DFT results

## Sc2Pd6Pt (space group Fmmm)
DFT (r2SCAN) results
electrons per atom (filled shells, Sc 3d): 1.7
band centre from the Fermi level (filled shells, Sc 3d): -2.75 eV
electrons per atom (filled shells, Pd 4d): 9.3
band centre from the Fermi level (filled shells, Pd 4d): -2.73 eV
electrons per atom (filled shells, Pt 5d): 9.0
band centre from the Fermi level (filled shells, Pt 5d): -3.36 eV

## MoPt (space group Pmma)
DFT (r2SCAN) results
electrons per atom (filled shells, Mo 4d): 5.2
band centre from the Fermi level (filled shells, Mo 4d): -2.89 eV
electrons per atom (filled shells, Pt 5d): 8.8
band centre from the Fermi level (filled shells, Pt 5d): -4.50 eV

## MgPd6Sb (space group P4/mmm)
DFT (r2SCAN) results
states at the Fermi level: 0.54 per eV per atom

## CsClF4 (space group I4/mcm)
r2SCAN + spin-orbit coupling results
r2SCAN gap with the coupling: 4.10 eV

## C6H8CdN10O2 (space group Fdd2)
r2SCAN+rVV10 results
electron density of states mass: 9.1 m_e
effective density of conduction states at 300 K: 6.9e+20 per cm³
distance to the next conduction band: 0.00 eV
hole mass: 21 m_e
hole density of states mass: 15 m_e
effective density of valence states at 300 K: 1.5e+21 per cm³

## C13H9CoN5O5 (space group C2/c)
r2SCAN+rVV10 results
electron mass (at 3° from a): 6.3 m_e
electron mass (along b): 17 m_e

## Sr2PdCmO6 (space group P21/c)
DFT (r2SCAN) results
states at the Fermi level: 0.40 per eV per atom

## Sc4Cr2In3C3 (space group C2/c)
DFT (r2SCAN) results
mean Bader basin volume (Sc): 10.7 Å³
mean Bader basin volume (Cr): 12.4 Å³
mean Bader basin volume (In): 28.4 Å³
mean Bader basin volume (C): 14.9 Å³